Simulation summary

Rh2As (Fm-3m), neutral Rh interstitial, 24-atom cell, As-rich
functional: PET-OMat-S (machine-learned potential)
formation energy: 2.96 eV

ordered Al₀.₅Ga₀.₅P₀.₂₅Sb₀.₇₅ (Amm2), neutral Liᵢ defect, pure-element reservoirs, 32-atom supercell
functional: LDA
remark: doubtful: it includes the strain energy of another functional's geometry
formation energy: -0.27 eV

ordered Mg₀.₅Zn₀.₅O (P3m1), neutral V_Zn defect (site 3 of 3), pure-element reservoirs, 48-atom supercell
functional: SevenNet-0+D3(BJ) (machine-learned potential)
formation energy: 3.85 eV

ordered MoSe₀.₅Te₁.₅ (P2₁/m), neutral V_Te defect (site 3 of 3), pure-element reservoirs, 24-atom supercell
functional: PET-OMat-S (machine-learned potential)
remark: doubtful: it includes the strain energy of another functional's geometry
formation energy: 1.71 eV

AlNb₂ (P6₃/mmc), neutral Al_Nb defect (11-fold site), Nb-rich case, periodic cell with 36 atoms
functional: PET-OMat-S (machine-learned potential)
formation energy: 0.67 eV

Bi2Te2Se (R-3m), neutral Se-on-Bi antisite, 35-atom cell, from the pure elements
functional: LDA
remark: doubtful: it includes the strain energy of another functional's geometry
formation energy: 1.70 eV

FeLi₆N₄Ni (I222), neutral V_Li defect (next to 4 N), pure-element reservoirs, 24-atom supercell
functional: LDA
formation energy: 1.20 eV

cubic barium zirconate, neutral V_Zr defect, pure-element reservoirs, 40-atom supercell
functional: MACE-MPA-0 (machine-learned potential)
formation energy: 15.73 eV

ordered W₀.₂₅Mo₀.₇₅S₂ (P6̄m2), neutral Wᵢ defect, pure-element reservoirs, 48-atom supercell
functional: rVV10
formation energy: 5.68 eV

C₃Ge₂Si₄Sn (Cm), neutral V_C defect (site 1 of 3), pure-element reservoirs, 30-atom supercell
functional: PBE
formation energy: 1.49 eV

Be₃Cu (C2/m), neutral V_Be defect (site 2 of 3), Cu-rich case, periodic cell with 24 atoms
functional: PET-OMat-S (machine-learned potential)
formation energy: 0.64 eV

ordered GaTe₀.₂₅Se₀.₇₅ (P3m1), neutral Ga_Se defect (site 2 of 3), pure-element reservoirs, 32-atom supercell
functional: PET-OMat-S (machine-learned potential)
remark: doubtful: it includes the strain energy of another functional's geometry
formation energy: 2.69 eV

novgorodovaite (CaCH₂O₃Cl), neutral Cl_Ca defect, pure-element reservoirs, 32-atom supercell
functional: MACE-MPA-0 (machine-learned potential)
formation energy: 9.40 eV

ordered Ga₀.₈Al₀.₂P₀.₈As₀.₂ (Cm), neutral As_P defect (site 1 of 4), pure-element reservoirs, 30-atom supercell
functional: PBEsol
formation energy: 0.24 eV

copper diphosphide (P2₁/c), neutral V_P defect (4-fold site), P-rich case, periodic cell with 24 atoms
functional: r2SCAN
formation energy: 2.55 eV

ordered InSe₀.₆₂₅S₀.₃₇₅ (Pm), neutral S_Se defect (site 1 of 5), pure-element reservoirs, 32-atom supercell
functional: MACE-MPA-0+D3(BJ) (machine-learned potential)
formation energy: -0.24 eV